Compound & System & Method & Remark & Result \\
\hline
F-covered Si(111) at 1.3 F atoms/nm², starting from the clean (2×2) reconstruction with adatoms and rest atoms & 1.53 nm^2 surface supercell & r2SCAN+rVV10 & - & avg. Bader partial charge, added F on 1 Si -0.88 e; ⟨d(F–Si)⟩ for added F bonded to 1 Si 1.607 Å \\
Rh(100) surface carrying 20.9 adsorbed fluorine atoms per nm², with no termination before adsorption & 1.15 nm^2 surface supercell & r2SCAN+rVV10 & a rebuilt layer, which a real surface needn't reach; its electronic state is in doubt; r2SCAN+rVV10's magnetism here may be an artefact & avg. Bader partial charge, added F on 2 Rh -0.55 e; ⟨d(F–Rh)⟩ for added F bonded to 2 Rh 2.020 Å \\
GaN(10$\bar{1}$0) carrying 8.1 × 10¹⁴ HCl cm⁻² on a termination of one OH per top Ga and one H per top N & 0.99 nm^2 surface supercell & r2SCAN+rVV10 & a rebuilt layer, which a real surface needn't reach & avg. Bader partial charge, added Cl on 1 Ga -0.61 e; ⟨d(Cl–Ga)⟩ for added Cl bonded to 1 Ga 2.171 Å \\
a rearranged form of amorphous SiO2 with free OH, after adsorbing 0.7 HF per nm² & 1.45 nm² cell & r2SCAN+rVV10 & a rebuilt layer, which a real surface needn't reach; one patch of a glass that a learned potential made & avg. Bader partial charge, added H on 1 O 0.65 e; ⟨d(H–O)⟩ for added H bonded to 1 O 0.964 Å \\
rearranged, fluorinated (10$\bar{1}$0) surface of wurtzite ZnO with fluorine on it, after exchange of 3.0 oxygen atoms per square nanometer for 2 F each & 1.34 nm^2 surface supercell & r2SCAN+rVV10 & a rebuilt layer, which a real surface needn't reach & average Bader charge of added F bonded to 4 Zn, at least one of which lies more than 0.6 Å above it -0.79 e; ⟨d(F–Zn)⟩ for added F with 4-fold Zn coordination and at least one bonded Zn more than 0.6 Å above it 2.194 Å \\
otherwise clean (10$\bar{1}$0) surface of β-Si$_3$N$_4$ at an adsorbed HBr coverage of 1.5 nm⁻² & 1.32 nm^2 surface supercell & r2SCAN+rVV10 & a rebuilt layer, which a real surface needn't reach & avg. Bader partial charge, added H on 1 N 0.45 e; ⟨d(H–N)⟩ for added H bonded to 1 N 1.017 Å \\
(111) surface of CoSi$_2$, terminated by a Si-Co-Si trilayer and initially bare, after adsorbing 16.4 Br per square nanometre & 1.10 nm^2 surface supercell & r2SCAN+rVV10 & a rebuilt layer, which a real surface needn't reach; r2SCAN+rVV10's magnetism here may be an artefact & avg. Bader partial charge, added Br on 1 Si -0.67 e; ⟨d(Br–Si)⟩ for added Br bonded to 1 Si 2.207 Å \\
initially clean anatase TiO$_2$(001) after adsorption of 7.0 HF/nm² & 1.28 nm^2 surface supercell & r2SCAN+rVV10 & a rebuilt layer, which a real surface needn't reach; the starting surface has a lower form & avg. Bader partial charge, added F on 2 Ti -0.74 e; ⟨d(F–Ti)⟩ for added F bonded to 2 Ti 1.972 Å \\
4H-SiC(000-1), with one H on each top C atom, after adsorbing 2.0 HCl per nm² & 0.98 nm² cell & r2SCAN+rVV10 & a rebuilt layer, which a real surface needn't reach; on the hexagonally stacked one of this polytype's two terraces & avg. Bader partial charge, added H on 1 C -0.05 e; ⟨d(H–C)⟩ for added H bonded to 1 C 1.088 Å \\
diamond(111), with one H on each top C atom, after adsorbing 1.1 HF per nm² & 0.88 nm^2 surface supercell & r2SCAN+rVV10 & a rebuilt layer, which a real surface needn't reach; this coverage is unstable against its neighbours, or a lower structure was missed & avg. Bader partial charge, added F on 1 C -0.67 e; ⟨d(F–C)⟩ for added F bonded to 1 C 1.448 Å \\
Au(100) surface carrying 11.9 adsorbed fluorine atoms per nm², with no termination before adsorption & 1.34 nm^2 surface supercell & r2SCAN+rVV10 & a rebuilt layer, which a real surface needn't reach & avg. Bader partial charge, added F on 2 Au -0.59 e; ⟨d(F–Au)⟩ for added F bonded to 2 Au 2.179 Å \\
hydroxylated hexagonal La$_2$O$_3$(0001) (rearranged, surface OH) with 5.0 HCl/nm² adsorbed & 1.20 nm^2 surface supercell & r2SCAN+rVV10 & a rebuilt layer, which a real surface needn't reach & avg. Bader partial charge, added Cl on 3 La -0.78 e; ⟨d(Cl–La)⟩ for added Cl bonded to 3 La 3.045 Å \\
initially bare α-MoO3(010), after replacing 0.8 O per nm² by S & 1.29 nm^2 surface supercell & r2SCAN+rVV10 & the slab may be too thin & avg. Bader partial charge, added S on 1 Mo -0.36 e; ⟨d(S–Mo)⟩ for added S bonded to 1 Mo 2.099 Å \\
hydroxylated m-ZrO$_2$(001) (7.5 bridging OH nm⁻²) after exchange of 7.5 OH nm⁻² for F & 1.07 nm^2 surface supercell & r2SCAN+rVV10 & - & avg. Bader partial charge, added F on 2 Zr -0.76 e; ⟨d(F–Zr)⟩ for added F bonded to 2 Zr 2.135 Å \\
Ge(110):H with one H on every top-layer Ge atom, plus 8.8 adsorbed H per nm² & 1.36 nm^2 surface supercell & r2SCAN+rVV10 & a rebuilt layer, which a real surface needn't reach & avg. Bader partial charge, added H on 1 Ge -0.31 e; ⟨d(H–Ge)⟩ for added H bonded to 1 Ge 1.531 Å \\
HCl/GeO$_2$(110) (rutile, 8.4 molecules nm⁻² adsorbed on the clean surface) & 1.07 nm^2 surface supercell & r2SCAN+rVV10 & sensitive to the slab's thickness & avg. Bader partial charge, added Cl on 1 Ge -0.56 e; ⟨d(Cl–Ge)⟩ for added Cl bonded to 1 Ge 2.229 Å \\
F-covered AlN(10$\bar{1}$0) at a coverage of 8.6 F atoms/nm², starting from the clean surface & 0.93 nm^2 surface supercell & r2SCAN+rVV10 & a rebuilt layer, which a real surface needn't reach & avg. Bader partial charge, added F on 1 Al -0.88 e; ⟨d(F–Al)⟩ for added F bonded to 1 Al 1.643 Å \\
initially bare amorphous Al2O3, after adsorbing 9.9 HBr per nm² & 1.11 nm² cell & r2SCAN+rVV10 & a rebuilt layer, which a real surface needn't reach; one patch of a glass that a learned potential made & avg. Bader partial charge, added Br on 1 Al -0.78 e; ⟨d(Br–Al)⟩ for added Br bonded to 1 Al 2.296 Å \\
Ir(100) surface carrying 13.6 adsorbed oxygen atoms per nm², with no termination before adsorption & 1.18 nm^2 surface supercell & r2SCAN+rVV10 & - & avg. Bader partial charge, added O on 2 Ir -0.67 e; ⟨d(O–Ir)⟩ for added O bonded to 2 Ir 1.918 Å \\